Relaxed structures from a DFT study of these cases, among others:
- dicarbonyl(cyclopentadienyl)(ethyl)ruthenium adsorbed on a full inhibitor layer of bis(dimethylamino)dimethylsilane (bound by SiMe2(NMe2)2 + H* → SiC4H12N* + C2H7N; 2.1 per nm²) on amorphous SiO2 with 4.1 OH per nm²
- the reaction O-H* + RuCpEt(CO)2 → O-RuEt(CO)2* + CpH (RuCpEt(CO)2 = dicarbonyl(cyclopentadienyl)(ethyl)ruthenium) at a full inhibitor layer of bis(dimethylamino)dimethylsilane (bound by SiMe2(NMe2)2 + H* → SiC4H12N* + C2H7N; 2.1 per nm²) on amorphous SiO2 with 4.1 OH per nm²
- the reaction [C4H12NSi]* + RuCpEt(CO)2 → [C4H12NSi]Ru(C5H5)Et(CO)* + CO (RuCpEt(CO)2 = dicarbonyl(cyclopentadienyl)(ethyl)ruthenium) at a full inhibitor layer of bis(dimethylamino)dimethylsilane (bound by SiMe2(NMe2)2 + H* → SiC4H12N* + C2H7N; 2.1 per nm²) on amorphous SiO2 with 4.1 OH per nm²
- the reaction RuCpEt(CO)2 → Ru(C5H5)Et(CO)* + CO (RuCpEt(CO)2 = dicarbonyl(cyclopentadienyl)(ethyl)ruthenium) at a full inhibitor layer of bis(dimethylamino)dimethylsilane (bound by SiMe2(NMe2)2 + H* → SiC4H12N* + C2H7N; 2.1 per nm²) on amorphous SiO2 with 4.1 OH per nm²
- the reaction O-H* + RuCpEt(CO)2 → O-Ru(C5H5)(CO)2* + C2H6 (RuCpEt(CO)2 = dicarbonyl(cyclopentadienyl)(ethyl)ruthenium) at a full inhibitor layer of bis(dimethylamino)dimethylsilane (bound by SiMe2(NMe2)2 + H* → SiC4H12N* + C2H7N; 2.1 per nm²) on amorphous SiO2 with 4.1 OH per nm²
- dicarbonyl(cyclopentadienyl)(ethyl)ruthenium adsorbed on a full inhibitor layer of bis(dimethylamino)dimethylsilane (bound by SiMe2(NMe2)2 + H* → SiC4H12N* + C2H7N; 2.1 per nm²), less one molecule per cell, on amorphous SiO2 with 4.1 OH per nm²
- the reaction O-H* + RuCpEt(CO)2 → O-Ru(C5H5)(CO)2* + C2H6 (RuCpEt(CO)2 = dicarbonyl(cyclopentadienyl)(ethyl)ruthenium) at a full inhibitor layer of bis(dimethylamino)dimethylsilane (bound by SiMe2(NMe2)2 + H* → SiC4H12N* + C2H7N; 2.1 per nm²), less one molecule per cell, on amorphous SiO2 with 4.1 OH per nm²
- the reaction O-H* + RuCpEt(CO)2 → O-RuEt(CO)2* + CpH (RuCpEt(CO)2 = dicarbonyl(cyclopentadienyl)(ethyl)ruthenium) at a full inhibitor layer of bis(dimethylamino)dimethylsilane (bound by SiMe2(NMe2)2 + H* → SiC4H12N* + C2H7N; 2.1 per nm²), less one molecule per cell, on amorphous SiO2 with 4.1 OH per nm²

They can include metastable forms and reference structures, such as a clean host or a free molecule. Learned potentials proposed many of the starting structures, and made any amorphous part.

A slab (C20H55N3O61RuSi32), relaxed in r2SCAN+rVV10 with the first 34 atoms held:
172
Lattice="12.0481 0 0 -0.1842 12.0409 0 0 0 30" pbc="T T F"
H 6.495 8.504 6
H 1.397 2.37 6.221
H 5.891 4.253 6.189
H 11.44 11.547 6.236
O 0.269 11.591 6.618
O 0.771 2.226 6.933
O 8.161 3.645 7.092
H 10.633 4.226 7.212
Si 6.606 3.958 7.436
Si 6.571 8.685 7.449
Si 0.771 0.764 7.654
O 7.192 10.182 7.744
H 2.94 4.14 7.884
Si 9.444 3.98 8.027
O 5.941 2.668 8.148
O 7.549 7.546 8.092
O 5.076 8.57 8.086
O 2.237 0.405 8.21
O 6.488 5.182 8.481
O 9.145 0.083 8.704
O 11.695 0.874 8.784
O 9.067 5.368 8.81
O 3.884 10.753 8.875
O 9.703 2.679 8.951
Si 7.654 6.183 8.968
Si 7.948 10.878 9.001
Si 3.326 0.06 9.346
Si 10.2 1.178 9.301
Si 4.285 9.267 9.312
O 8.806 9.659 9.647
O 2.968 8.441 9.835
O 6.863 11.426 10.101
O 5.329 9.28 10.562
O 2.308 11.819 10.685
Si 3.008 4.295 9.335
O 3.014 5.892 9.468
O 4.474 1.162 9.661
Si 5.366 2.514 9.668
O 4.377 3.741 9.991
O 1.796 3.61 10.171
O 7.296 6.47 10.511
Si 2.854 7.023 10.577
O 6.538 2.629 10.798
O 10.352 1.097 10.903
Si 9.191 9.468 11.213
O 1.419 6.796 11.297
O 10.681 9.999 11.442
O 11.734 3.255 11.597
O 4.139 7.035 11.582
Si 1.299 3.316 11.69
O 9.005 7.959 11.738
Si 7.101 11.488 11.707
O 9.05 3.155 11.822
Si 4.979 8.401 11.916
O 7.974 0.853 12.015
Si 10.46 2.332 11.961
Si 7.607 2.422 12.004
Si 7.665 7.068 11.957
Si 2.006 0.299 12.131
O 8.158 10.341 12.108
O 1.987 1.932 12.228
O 0.307 11.85 12.313
O 6.409 7.954 12.526
O 1.687 4.58 12.668
Si 11.451 10.593 12.729
O 5.862 11.351 12.741
Si 1.154 6.124 12.753
O 3.997 9.259 12.863
O 7.965 5.902 13.01
O 0.359 9.376 13.192
O 11.675 6.169 13.303
O 2.731 11.612 13.262
O 10.756 1.756 13.437
O 7.054 2.711 13.502
H 4.769 5.932 13.723
O 1.915 7.158 13.769
O 10.373 11.158 13.816
Si 3.36 10.279 13.951
H 5.107 4.256 14.141
Si 1.139 8.507 14.313
H 7.879 10.186 14.332
Si 5.936 11.297 14.396
Si 10.285 0.606 14.467
C 4.727 5.203 14.534
Si 8.504 5.746 14.533
O 8.719 0.893 14.737
O 9.223 4.314 14.715
Si 7.389 1.818 14.849
H 3.672 5.069 14.782
Si 11.229 6.587 14.835
O 9.645 6.885 14.808
O 2.295 9.475 14.877
O 7.107 10.305 14.895
O 4.538 10.717 14.946
O 6.185 0.751 14.998
O -0.019 7.95 15.299
H 8.817 3.765 15.412
O 7.31 5.972 15.579
O 11.092 0.672 15.853
H 1.485 3.357 15.854
O 11.634 5.442 15.868
Si 5.729 5.778 15.978
H 5.451 8.2 15.965
H 1.705 0.714 16.082
O 7.543 2.765 16.137
H 10.169 9.546 16.208
H 2.374 6.177 16.32
H 4.109 3.387 16.427
H 6.821 3.427 16.457
H 2.676 11.499 16.552
H 0.118 2.644 16.675
C 5.222 7.412 16.689
C 0.978 3.299 16.825
H 8.898 10.611 16.82
H 4.163 7.476 16.936
C 1.767 12.026 16.854
C 9.91 10.243 17.007
N 0.678 11.071 17.014
N 5.782 4.453 17.145
Si 11.108 11.66 17.125
Si 0.461 5.025 17.204
C 1.88 6.208 17.298
C 4.608 3.605 17.371
H 9.698 4.448 17.385
H 1.656 2.839 17.536
H 1.561 7.237 17.459
H 1.958 9.502 17.54
H 10.104 6.697 17.631
H 5.798 7.638 17.591
H 2.181 0.528 17.784
H 4.92 2.655 17.815
H 9.876 9.683 17.946
C 1.055 9.997 17.916
H 0.258 9.251 17.968
H 3.885 4.067 18.053
H 2.604 5.941 18.065
H 7.33 5.391 18.222
H 10.583 3.212 18.306
C 10.207 4.23 18.33
C 6.465 4.753 18.407
N 11.316 5.189 18.538
C 10.707 6.54 18.534
H 11.48 7.304 18.585
C 10.986 0.575 18.691
H 9.983 1.007 18.715
H 11.717 1.375 18.831
H 6.817 3.826 18.871
H 1.272 10.349 18.938
H 9.491 4.316 19.146
H 5.802 5.261 19.119
H 10.058 6.638 19.407
H 10.892 11.952 19.556
H 1.771 7.694 19.712
O 1.998 2.496 19.851
C 1.361 3.468 19.988
Ru 0.484 4.989 20.415
H 10.665 3.014 20.478
C 1.484 7.067 20.542
H 3.278 5.781 20.851
H 11.487 7.822 21.087
C 10.988 3.745 21.221
C 2.284 6.074 21.155
C 0.26 7.152 21.289
H 10.132 4.406 21.414
H 0.172 2.332 22.314
C 1.557 5.525 22.266
C 0.317 6.225 22.344
C 11.37 2.996 22.489
H 10.541 2.375 22.851
H 1.913 4.777 22.956
H 11.58 6.034 23.058
H 11.648 3.664 23.307

A slab (C17H44N2O62RuSi31), relaxed in r2SCAN+rVV10 with the first 34 atoms held:
157
Lattice="12.0481 0 0 -0.1842 12.0409 0 0 0 30" pbc="T T F"
H 6.495 8.504 6
H 1.397 2.37 6.221
H 5.891 4.253 6.189
H 11.44 11.547 6.236
O 0.269 11.591 6.618
O 0.771 2.226 6.933
O 8.161 3.645 7.092
H 10.633 4.226 7.212
Si 6.606 3.958 7.436
Si 6.571 8.685 7.449
Si 0.771 0.764 7.654
O 7.192 10.182 7.744
H 2.94 4.14 7.884
Si 9.444 3.98 8.027
O 5.941 2.668 8.148
O 7.549 7.546 8.092
O 5.076 8.57 8.086
O 2.237 0.405 8.21
O 6.488 5.182 8.481
O 9.145 0.083 8.704
O 11.695 0.874 8.784
O 9.067 5.368 8.81
O 3.884 10.753 8.875
O 9.703 2.679 8.951
Si 7.654 6.183 8.968
Si 7.948 10.878 9.001
Si 3.326 0.06 9.346
Si 10.2 1.178 9.301
Si 4.285 9.267 9.312
O 8.806 9.659 9.647
O 2.968 8.441 9.835
O 6.863 11.426 10.101
O 5.329 9.28 10.562
O 2.308 11.819 10.685
Si 3.022 4.296 9.331
O 3.014 5.89 9.472
O 4.472 1.163 9.661
Si 5.366 2.512 9.662
O 4.392 3.747 9.991
O 1.815 3.584 10.149
O 7.315 6.458 10.522
Si 2.85 7.024 10.58
O 6.56 2.617 10.769
O 10.344 1.079 10.899
Si 9.188 9.484 11.223
O 1.406 6.796 11.286
O 11.742 3.262 11.536
O 10.656 10.037 11.529
O 4.131 7.036 11.588
Si 1.312 3.31 11.666
O 9.012 7.969 11.731
Si 7.09 11.493 11.706
O 9.063 3.162 11.831
Si 10.486 2.326 11.919
Si 4.973 8.401 11.921
O 7.975 0.854 12.033
Si 7.602 2.418 11.992
Si 7.668 7.089 11.962
Si 2.001 0.282 12.14
O 8.139 10.343 12.108
O 1.966 1.918 12.22
O 0.315 11.815 12.366
O 6.41 7.969 12.516
O 1.708 4.578 12.631
Si 1.174 6.122 12.75
O 5.841 11.367 12.724
Si 11.399 10.623 12.843
O 3.996 9.26 12.874
O 7.978 5.967 13.058
O 2.743 11.608 13.265
O 10.759 1.819 13.406
O 11.718 6.115 13.362
O 0.222 9.366 13.376
O 7.051 2.778 13.465
H 9.312 3.872 13.573
O 1.94 7.186 13.73
O 10.342 11.269 13.909
Si 3.371 10.279 13.965
Si 1.137 8.473 14.374
H 7.963 10.345 14.355
Si 5.949 11.332 14.38
Si 10.3 0.744 14.536
O 9.294 4.219 14.475
Si 8.581 5.676 14.532
O 8.74 1.09 14.82
Si 7.349 1.937 14.858
Si 11.31 6.458 14.928
O 9.723 6.771 14.936
O 2.283 9.492 14.893
O 7.144 10.36 14.862
O 4.557 10.741 14.945
O 6.207 0.79 14.952
H 1.418 2.785 15.126
H 2.491 4.164 15.393
H 4.726 6.874 15.361
O 0.098 7.787 15.416
H 5.832 8.247 15.424
O 7.437 5.64 15.651
O 11.21 0.857 15.84
C 1.85 3.433 15.893
O 11.669 5.232 15.884
H 7.245 3.841 16.03
C 5.34 7.482 16.03
O 7.156 2.879 16.139
H 11.277 1.737 16.329
H 2.492 2.817 16.527
H 4.683 7.991 16.738
H 4.561 0.786 16.895
Si 0.508 4.263 16.863
Si 6.644 6.478 16.881
H 9.674 4.044 17.041
H 4.113 5.258 16.97
H 2.512 10.899 16.993
H 8.233 8.336 17.127
H 5.936 10.632 17.234
H 4.812 3.667 17.319
N 11.464 3.015 17.441
H 7.99 12.007 17.622
C 3.924 0.565 17.74
C 4.693 4.692 17.699
C 7.947 7.48 17.744
C 10.106 3.416 17.819
C 2.771 11.573 17.795
H 6.764 0.985 17.888
H 9.473 2.53 17.92
N 5.97 5.328 17.942
H 1.793 6.102 17.91
H 8.851 6.893 17.926
H 1.023 1.864 18.187
C 6.246 10.894 18.247
C 7.29 0.104 18.26
C 1.132 5.309 18.266
C 0.014 2.16 18.475
H 11.471 1.247 18.585
H 4.107 4.647 18.625
H 6.82 10.05 18.628
H 6.949 3.617 18.719
H 7.586 7.858 18.702
H 10.086 3.959 18.774
H 0.297 5.787 18.786
C 3.957 1.216 19.002
H 1.69 4.721 18.998
C 6.73 4.662 18.981
C 2.178 11.596 19.101
H 7.678 5.173 19.155
H 7.648 0.338 19.267
H 4.59 2.048 19.272
Ru 4.4 11.086 19.34
C 4.332 9.242 19.414
H 0.06 2.66 19.452
O 4.266 8.091 19.454
H 1.398 10.938 19.453
C 2.979 0.588 19.843
H 6.173 4.666 19.927
H 2.754 0.859 20.864
C 5.431 11.128 20.871
O 6.066 11.167 21.832

A slab (C17H44N2O62RuSi31), relaxed in r2SCAN+rVV10 with the first 34 atoms held:
157
Lattice="12.0481 0 0 -0.1842 12.0409 0 0 0 30" pbc="T T F"
H 6.495 8.504 6
H 1.397 2.37 6.221
H 5.891 4.253 6.189
H 11.44 11.547 6.236
O 0.269 11.591 6.618
O 0.771 2.226 6.933
O 8.161 3.645 7.092
H 10.633 4.226 7.212
Si 6.606 3.958 7.436
Si 6.571 8.685 7.449
Si 0.771 0.764 7.654
O 7.192 10.182 7.744
H 2.94 4.14 7.884
Si 9.444 3.98 8.027
O 5.941 2.668 8.148
O 7.549 7.546 8.092
O 5.076 8.57 8.086
O 2.237 0.405 8.21
O 6.488 5.182 8.481
O 9.145 0.083 8.704
O 11.695 0.874 8.784
O 9.067 5.368 8.81
O 3.884 10.753 8.875
O 9.703 2.679 8.951
Si 7.654 6.183 8.968
Si 7.948 10.878 9.001
Si 3.326 0.06 9.346
Si 10.2 1.178 9.301
Si 4.285 9.267 9.312
O 8.806 9.659 9.647
O 2.968 8.441 9.835
O 6.863 11.426 10.101
O 5.329 9.28 10.562
O 2.308 11.819 10.685
Si 3.021 4.296 9.331
O 3.015 5.891 9.468
O 4.472 1.163 9.66
Si 5.366 2.512 9.662
O 4.391 3.747 9.991
O 1.814 3.586 10.149
O 7.317 6.456 10.523
Si 2.849 7.023 10.577
O 6.558 2.619 10.771
O 10.34 1.08 10.899
Si 9.186 9.485 11.225
O 1.401 6.793 11.276
O 11.736 3.26 11.528
O 10.651 10.044 11.535
O 4.13 7.033 11.585
Si 1.306 3.308 11.664
O 9.01 7.97 11.732
Si 7.089 11.492 11.706
O 9.058 3.164 11.835
Si 10.481 2.328 11.918
Si 4.969 8.399 11.917
O 7.972 0.855 12.035
Si 7.597 2.418 11.996
Si 7.666 7.091 11.963
Si 2.002 0.281 12.141
O 8.139 10.345 12.109
O 1.962 1.918 12.219
O 0.315 11.815 12.367
O 6.407 7.971 12.514
O 1.691 4.576 12.632
Si 1.157 6.121 12.739
O 5.842 11.364 12.724
Si 11.398 10.625 12.849
O 3.988 9.264 12.857
O 7.969 5.973 13.066
O 11.694 6.128 13.338
O 2.742 11.611 13.269
O 10.759 1.825 13.407
O 0.213 9.363 13.379
O 7.046 2.778 13.47
H 9.295 3.873 13.584
O 1.924 7.175 13.725
O 10.354 11.277 13.928
Si 3.367 10.274 13.96
Si 1.132 8.467 14.372
H 7.978 10.375 14.413
Si 5.946 11.328 14.38
Si 10.299 0.756 14.54
O 9.274 4.219 14.486
Si 8.566 5.678 14.542
O 8.736 1.086 14.819
Si 7.343 1.932 14.862
Si 11.302 6.457 14.911
O 9.715 6.765 14.948
O 2.287 9.473 14.874
O 7.134 10.351 14.876
O 4.561 10.721 14.935
O 6.206 0.784 14.951
H 5.485 8.01 15.133
H 1.438 2.685 15.235
H 4.586 6.492 15.153
H 2.465 4.114 15.384
O 0.087 7.783 15.412
O 7.421 5.645 15.663
O 11.687 5.219 15.84
C 5.08 7.233 15.787
O 11.201 0.892 15.852
C 1.853 3.404 15.947
H 7.27 3.826 16.05
O 7.165 2.866 16.151
H 11.239 1.775 16.343
H 4.325 7.703 16.422
H 2.523 2.868 16.623
H 2.735 0.314 16.742
H 7.85 8.546 16.714
Si 6.485 6.515 16.763
Si 0.499 4.275 16.865
H 9.672 4.158 17.047
H 4.06 5.079 17.069
H 0.158 11.257 17.224
C 2.373 11.429 17.269
N 11.423 3.065 17.456
H 4.961 3.609 17.493
C 7.601 7.81 17.482
C 1.111 10.845 17.521
H 4.451 10.726 17.736
C 10.079 3.517 17.827
C 4.726 4.635 17.809
H 1.767 6.153 17.839
C 3.387 10.569 17.804
H 9.414 2.654 17.929
H 8.539 7.391 17.851
N 5.923 5.442 17.963
H 0.932 1.859 18.226
C 1.127 5.36 18.237
C 1.335 9.613 18.219
H 7.118 8.338 18.307
C 2.734 9.445 18.374
C 11.988 2.211 18.51
H 0.572 8.922 18.544
H 11.357 1.33 18.651
H 7.133 3.896 18.765
H 10.076 4.062 18.781
H 4.185 4.575 18.76
H 0.295 5.838 18.761
H 3.217 8.625 18.883
H 1.709 4.798 18.97
C 6.805 4.919 18.993
H 7.689 5.548 19.101
H 0.017 2.73 19.474
Ru 2.114 11.332 19.532
C 3.025 0.928 19.969
H 6.29 4.894 19.961
O 3.46 1.975 20.19
H 4.928 9.86 20.223
C 0.658 11.674 20.62
H 5.045 11.423 21.019
C 4.611 10.425 21.104
C 3.1 10.478 21.246
H 2.68 9.474 21.347
O 11.779 11.892 21.27
H 5.068 9.944 21.977
H 2.83 11.029 22.147

A slab (C8H34N2O60Si31), relaxed in r2SCAN+rVV10 with the first 34 atoms held:
135
Lattice="12.0481 0 0 -0.1842 12.0409 0 0 0 27.5" pbc="T T F"
H 6.495 8.504 6
H 1.397 2.37 6.221
H 5.891 4.253 6.189
H 11.44 11.547 6.235
O 0.269 11.591 6.618
O 0.771 2.226 6.933
O 8.161 3.645 7.092
H 10.633 4.226 7.212
Si 6.606 3.958 7.436
Si 6.571 8.685 7.449
Si 0.771 0.764 7.654
O 7.192 10.182 7.743
H 2.94 4.14 7.884
Si 9.444 3.98 8.027
O 5.941 2.668 8.148
O 7.549 7.546 8.092
O 5.076 8.57 8.086
O 2.237 0.405 8.21
O 6.488 5.182 8.481
O 9.145 0.083 8.704
O 11.695 0.874 8.784
O 9.067 5.368 8.81
O 3.884 10.753 8.875
O 9.703 2.679 8.951
Si 7.654 6.183 8.968
Si 7.948 10.878 9
Si 3.326 0.06 9.347
Si 10.2 1.178 9.301
Si 4.285 9.267 9.312
O 8.806 9.659 9.647
O 2.968 8.441 9.835
O 6.863 11.426 10.101
O 5.329 9.28 10.562
O 2.308 11.819 10.685
Si 3.023 4.295 9.33
O 3.017 5.889 9.471
O 4.473 1.163 9.661
Si 5.367 2.512 9.663
O 4.392 3.746 9.992
O 1.814 3.583 10.144
O 7.314 6.457 10.522
Si 2.85 7.024 10.577
O 6.557 2.618 10.776
O 10.341 1.078 10.899
Si 9.188 9.484 11.222
O 1.402 6.797 11.277
O 11.738 3.261 11.529
O 10.657 10.036 11.523
O 4.129 7.036 11.588
Si 1.308 3.308 11.66
O 9.01 7.969 11.732
Si 7.088 11.489 11.708
O 9.06 3.161 11.835
Si 10.484 2.326 11.917
Si 4.968 8.403 11.921
O 7.972 0.852 12.036
Si 7.599 2.415 11.998
Si 7.665 7.091 11.962
Si 2.003 0.281 12.141
O 8.141 10.343 12.109
O 1.962 1.919 12.219
O 0.317 11.812 12.362
O 6.406 7.97 12.516
O 1.699 4.579 12.624
Si 1.166 6.123 12.739
O 5.844 11.358 12.729
Si 11.403 10.618 12.836
O 3.99 9.262 12.871
O 7.974 5.971 13.062
O 11.706 6.121 13.344
O 2.744 11.611 13.267
O 10.764 1.82 13.403
O 0.222 9.358 13.365
O 7.059 2.773 13.477
H 9.302 3.864 13.582
O 1.933 7.179 13.725
O 10.349 11.264 13.906
Si 3.367 10.28 13.97
Si 1.137 8.471 14.368
H 7.956 10.332 14.368
Si 5.947 11.321 14.388
Si 10.313 0.739 14.531
O 9.293 4.221 14.48
Si 8.579 5.676 14.534
O 8.755 1.079 14.825
Si 7.361 1.922 14.866
Si 11.311 6.458 14.914
O 9.723 6.765 14.945
O 2.279 9.488 14.887
O 7.136 10.339 14.873
O 4.557 10.727 14.948
O 6.223 0.777 14.956
H 1.504 2.835 15.065
H 5.458 7.967 15.163
H 2.539 4.239 15.33
H 4.559 6.453 15.262
O 0.095 7.785 15.409
O 7.434 5.641 15.655
O 11.237 0.852 15.827
C 1.925 3.488 15.833
O 11.69 5.224 15.856
C 5.084 7.207 15.854
H 7.288 3.819 16.042
O 7.193 2.86 16.155
H 11.336 1.732 16.3
H 2.594 2.887 16.453
H 4.365 7.693 16.516
H 7.836 8.58 16.698
Si 0.574 4.285 16.818
Si 6.533 6.51 16.778
H 9.756 4.015 17.032
H 4.142 5.039 17.176
N 11.566 3.019 17.421
C 7.657 7.818 17.46
H 5.065 3.586 17.6
C 10.205 3.397 17.807
H 1.824 6.168 17.811
H 8.629 7.42 17.758
H 9.589 2.5 17.913
C 4.834 4.616 17.903
N 6.03 5.431 18.003
H 1.145 1.89 18.156
C 1.207 5.354 18.2
H 7.207 8.312 18.323
C 0.132 2.171 18.449
H 11.603 1.249 18.559
H 0.376 5.807 18.747
H 7.29 3.901 18.754
H 10.181 3.941 18.762
H 4.32 4.579 18.871
H 1.813 4.792 18.913
C 6.961 4.922 18.992
H 7.844 5.561 19.054
H 0.174 2.671 19.426
H 6.495 4.901 19.984

A slab (C17H44N2O62RuSi31), relaxed in r2SCAN+rVV10 with the first 34 atoms held:
157
Lattice="12.0481 0 0 -0.1842 12.0409 0 0 0 30" pbc="T T F"
H 6.495 8.504 6
H 1.397 2.37 6.221
H 5.891 4.253 6.189
H 11.44 11.547 6.235
O 0.269 11.591 6.618
O 0.771 2.226 6.933
O 8.161 3.645 7.092
H 10.633 4.226 7.212
Si 6.606 3.958 7.436
Si 6.571 8.685 7.449
Si 0.771 0.764 7.654
O 7.192 10.182 7.744
H 2.94 4.14 7.884
Si 9.444 3.98 8.027
O 5.941 2.668 8.148
O 7.549 7.546 8.092
O 5.076 8.57 8.086
O 2.237 0.405 8.21
O 6.488 5.182 8.481
O 9.145 0.083 8.704
O 11.695 0.874 8.784
O 9.067 5.368 8.81
O 3.884 10.753 8.875
O 9.703 2.679 8.951
Si 7.654 6.183 8.968
Si 7.948 10.878 9.001
Si 3.326 0.06 9.346
Si 10.2 1.178 9.301
Si 4.285 9.267 9.312
O 8.806 9.659 9.647
O 2.968 8.441 9.835
O 6.863 11.426 10.101
O 5.329 9.28 10.562
O 2.308 11.819 10.685
Si 3.019 4.297 9.336
O 3.023 5.893 9.471
O 4.479 1.161 9.664
Si 5.373 2.512 9.67
O 4.388 3.741 9.995
O 1.806 3.615 10.171
O 7.313 6.465 10.521
Si 2.849 7.024 10.579
O 6.565 2.629 10.788
O 10.333 1.064 10.902
Si 9.187 9.479 11.217
O 1.408 6.8 11.287
O 10.663 10.034 11.458
O 11.745 3.209 11.572
O 4.131 7.037 11.588
Si 1.309 3.315 11.689
Si 7.086 11.491 11.701
O 9.006 7.971 11.75
O 9.087 3.133 11.888
Si 4.964 8.405 11.919
O 7.971 0.846 12.028
Si 10.499 2.268 11.973
Si 7.613 2.411 12.012
Si 7.661 7.086 11.965
Si 2.006 0.307 12.131
O 8.134 10.336 12.108
O 2.012 1.94 12.224
O 0.3 11.878 12.304
O 6.401 7.969 12.521
O 1.651 4.59 12.662
Si 1.125 6.135 12.746
Si 11.431 10.637 12.747
O 5.824 11.37 12.702
O 3.977 9.261 12.865
O 7.95 5.948 13.053
O 0.346 9.412 13.192
O 11.639 6.199 13.29
O 2.722 11.616 13.266
O 10.784 1.751 13.46
O 7.072 2.745 13.5
H 4.966 5.591 13.619
H 9.357 3.853 13.657
O 1.888 7.174 13.758
O 10.365 11.195 13.839
Si 3.351 10.285 13.957
H 7.839 10.215 14.13
Si 1.12 8.523 14.299
H 4.981 4.021 14.414
Si 5.928 11.321 14.356
O 9.298 4.241 14.54
Si 8.529 5.67 14.545
Si 10.326 0.643 14.576
C 4.748 5.078 14.559
H 3.673 5.17 14.731
O 8.739 0.968 14.773
O 7.143 10.342 14.787
Si 7.392 1.862 14.865
Si 11.25 6.567 14.856
O 9.648 6.795 14.941
O 2.266 9.499 14.885
O 4.548 10.725 14.929
O 6.209 0.758 14.97
H 5.854 8.169 15.184
O -0.05 7.976 15.282
O 7.363 5.626 15.643
O 11.818 5.412 15.803
H 9.793 9.7 15.759
O 11.144 0.691 15.922
Si 5.719 5.832 15.946
C 5.475 7.665 16.075
H 2.924 0.446 16.213
O 7.277 2.759 16.188
H 7.524 3.692 16.151
H 4.415 7.911 16.181
H 4.199 3.489 16.591
H 2.601 6.079 16.721
C 9.741 9.892 16.819
H 1.481 3.182 16.923
H 6.004 8.098 16.928
H 7.683 10.693 17.059
C 3.307 0.379 17.233
H 4.375 0.599 17.191
H 3.43 10.271 17.319
H 11.85 2.937 17.352
H 9.693 4.884 17.372
N 5.348 5.046 17.415
Si 0.357 5.333 17.35
H 1.714 7.421 17.45
C 4.62 3.8 17.547
C 1.907 6.347 17.522
H 11.758 9.243 17.502
C 8.633 10.448 17.504
C 0.69 3.528 17.594
C 10.805 9.688 17.733
H 2.824 1.165 17.816
H 1.806 10.777 17.766
C 2.863 11.045 17.838
Ru 10.353 11.927 17.755
H 5.27 2.992 17.899
H 9.101 6.325 18.209
C 9.584 1.408 18.257
H 3.792 3.91 18.262
C 9.82 5.497 18.267
N 11.179 6 18.356
H 2.43 6.157 18.462
H 6.497 6.404 18.535
H 0.995 3.304 18.618
C 12.019 0.516 18.693
O 8.971 2.271 18.698
C 5.96 5.462 18.66
C 9.012 10.6 18.879
H 3.14 11.018 18.894
H 6.677 4.713 19.026
C 10.349 10.132 19.02
H 9.554 4.877 19.133
O 0.803 0.782 19.438
H 5.203 5.607 19.442
C 11.436 6.678 19.605
H 0.382 7.128 19.607
H 8.384 10.972 19.674
H 10.702 7.479 19.759
H 10.914 10.097 19.939
H 11.364 6.004 20.473
